Computed values

We ran DFT-LDA on B1 CdO (at 8 GPa) and found that its DOS within ~0.2 eV of EF is 0.035 states/eV per atom.

When AgTa (P4/nmm, #129) is calculated with SCAN, the DOS within ~0.2 eV of EF is 0.703 states/eV per atom and the mean magnitude of the group velocity on the Fermi surface is 4.626 10⁵ m/s.

We ran DFT-LDA on InCd₂AlO₅ (P6₃/mmc, #194) (fixed ScCd₂InO₅ cell) and found that its calculated band gap is 0.2 eV.

We ran DFT-LDA on hexagonal BN (ε_biax = -3% in the (0001) plane) and found that its elastic strain energy is 59.08 meV/atom and its mean in-plane stress σ∥ (positive = tensile) is -38.68 GPa.

We ran MACE-MPA-0 (machine-learned potential) on ordered YSc₀.₅In₀.₅N₂ (I4̄m2, #119) (ε_biax = +1.5% in the (001) plane) and found that its mean atomic volume is 14 A^3/atom.

When rutile GeO₂ (at 5 GPa) is calculated with r2SCAN meta-GGA, the calculated band gap is 2.8 eV. In experiments on GeO2 (rutile, P42/mnm) at ambient pressure, the band gap is 4.6 eV.

We ran DFT (PBE) on ZrO2 (P42/nmc) (-1.2% biaxial strain in the (001) plane) and found that its calculated band gap is 4.2 eV. Experimentally, unstrained ZrO2 (tetragonal, P42/nmc) has a band gap of 5.8 eV.

We ran SCAN on In₃Ag₃Mg₂ (P6̄m2, #187) (remark: doubtful: it includes the strain energy of another functional's geometry) and found that its ΔEf is -0.1 eV per atom.